Computed values

Fe2Ni3 (Immm), (001) surface, 12.6 Å film by LDA (remark: doubtful: it includes the strain energy of another functional's geometry) => surface energy 3.24 J/m2
Pb2SSe (R-3m), (11-20) surface, 4.3 Å film by GGA-PBE => mean distance to the nearest neighbour 2.758 Å, distance between the film's outermost nuclei 1.987 Å, shortest distance between two atoms 2.725 Å
orthorhombic TiGeSi (F222) by GGA-PBE => density of states within about 0.2 eV of the Fermi level 0.365 states/eV per atom
trigonal Hf3MoW2C3N3 (P31m) by GGA-PBE (remark: doubtful: it includes the strain energy of another functional's geometry) => energy of mixing from HfMoCN and HfWCN in the P3m1 structure -1.829 meV/atom
Pb5Se4Te (C2/m), (110) surface, 8.2 Å film by HSE06@PBE => electron affinity 3.53 eV
Mg3P2 (P-3m1), (11-20) surface, 12.4 Å film by GGA-PBE (remark: doubtful: it includes the strain energy of another functional's geometry) => surface energy 0.84 J/m2
TaMo3N4 (P-3m1) by GGA-PBEsol => lattice constant a 2.846 Å, lattice constant c 11.41 Å, density 10.89 g/cm³, mean distance to the nearest neighbour 2.156 Å, shortest distance between two atoms 2.133 Å
NaLiAg6I8 (F-43m) by PBE+D3 => mean electron mass 0.22 m_e
monoclinic HfSn3Se2S6 (C2/m) by GGA-PBEsol (remark: doubtful: it includes the strain energy of another functional's geometry) => energy of mixing from Sn2SeS3 and Hf2SeS3 in the P-3m1 structure 53.75 meV/atom
wurtzite zinc monoselenide (11-20) (P6_3mc), 8.1 Å film by PET-MAD-S 1.6+D3(BJ) (machine-learned potential) => surface energy 0.54 J/m2; vs expt.: ZnSe (F-43m): surface energy = 0.6 J/m² ((110) face, fracture energy, fracture experiments)
δ-MoN (P63mc), neutral O interstitial, 32-atom cell by LDA => largest shift of a host atom 0.422 Å
hexagonal LuAl3 (0001) (P6_3/mmc), 4.6 Å film by GGA-PBEsol (remark: doubtful) => density of states within about 0.2 eV of the Fermi level 0.734 states/eV per atom
monoclinic ordered Sn0.2Ge0.1Si0.7 (Cm) by r2SCAN+rVV10 => density of states within about 0.4 eV of the Fermi level 0.076 states/eV per atom
cubic ordered Sn0.625Si0.375 (P-43m) by GGA-PBE => shear modulus (Hill average) 31.00 GPa, Young's modulus (Hill average) 76.74 GPa, highest zone-centre vibration of the computed cell 315.4 cm⁻¹, energy of mixing from Si and Sn in the Fd-3m structure 143.3 meV/atom
hexagonal lanthanum sesquioxide (11-20), 5.9 Å film by HSE06@PBE => electron affinity 1.05 eV; vs expt.: La2O3 (P-3m1): electron affinity = 1.9 eV
LaBi3 (Pm-3m), (111) surface, 5.8 Å film by vdW-DF2 => surface energy 0.44 J/m2